First-principles data

| Compound | Symmetry | Case | Functional | Remark | ΔEf [eV per atom] |
|---|---|---|---|---|---|
| monoclinic ZrTiSe2Te2 | P2/m | two-dimensional (2D) nanosheet, 1 layer | HSE06+D3(BJ) | doubtful: it includes the strain energy of another functional's geometry | -0.96 |
| trigonal LaRh2O6 | P-31m | - | GGA-PBEsol | - | -1.47 |